{"compound": "TiIrCoAl", "space_group": "F-43m", "system": "at 12 GPa", "method": "PBEsol", "average volume per atom [Å³/atom]": 12.5}
{"compound": "MgCr2SnO6", "space_group": "R3", "method": "HISS", "net magnetic moment μ [μ_B/atom]": 0.60}
{"compound": "HfAg₂Br₂Cl₄", "space_group": "C2/m", "method": "PET-OMAD-S+D3(BJ) (machine-learned potential)", "heat of formation [eV atom⁻¹]": -1.21}
{"compound": "Ni₄RuTa", "space_group": "F4̄3m", "method": "r2SCAN", "remark": "doubtful", "heat of formation [eV atom⁻¹]": -0.19}
{"compound": "CdLi₂SiSeSTe₂", "space_group": "Cm", "method": "r2SCAN+D3(BJ)", "average volume per atom [Å³/atom]": 25.5}
{"compound": "RbKS", "space_group": "P42/mmc", "method": "PET-OMAD-S+D3(BJ) (machine-learned potential)", "GH [GPa]": 8.44, "Young's modulus E in the Hill approximation [GPa]": 22.33, "elastic stiffness coefficient c11 [GPa]": 32.35, "elastic stiffness coefficient c12 [GPa]": 16.67, "elastic stiffness coefficient c13 [GPa]": 14.20, "elastic stiffness coefficient c33 [GPa]": 34.92}
{"compound": "Al₃GaSb₃As", "space_group": "Pmm2", "method": "PBEsol", "remark": "without LO-TO splitting", "top zone-centre optical mode [1/cm]": 341}
{"compound": "Al₅P₃Bi₂", "space_group": "R3m", "method": "r2SCAN", "remark": "without LO-TO splitting", "top zone-centre optical mode [1/cm]": 433}
{"compound": "TiNbW2N4", "space_group": "Amm2", "method": "PET-OMAD-S (machine-learned potential)", "heat of formation [eV atom⁻¹]": -1.07}
{"compound": "RhCu2Al", "space_group": "P4/mmm", "method": "BLYP", "heat of formation [eV atom⁻¹]": -0.44}
{"compound": "BaMgCu", "space_group": "P-6m2", "method": "SG4", "heat of formation [eV atom⁻¹]": 0.09}
{"compound": "GaIn₃NAs₃", "space_group": "P3m1", "method": "HSE06", "remark": "without LO-TO splitting", "top zone-centre optical mode [1/cm]": 514}
{"compound": "Al₂Ga₂As₃Sb", "space_group": "Fmm2", "method": "HISS", "average volume per atom [Å³/atom]": 24.0}
{"compound": "ZnCa₂Te₂S", "space_group": "Immm", "method": "BEEF-vdW", "CBM effective mass [m₀]": 0.73}
{"compound": "3R-CuYO₂", "system": "+2% uniaxial strain along [11-20]", "method": "PET-MAD-S 1.6+D3(BJ) (machine-learned potential)", "average volume per atom [Å³/atom]": 15.3}
{"compound": "MgPtSi", "space_group": "F-43m", "method": "r2SCAN+SOC", "heat of formation [eV atom⁻¹]": -0.63}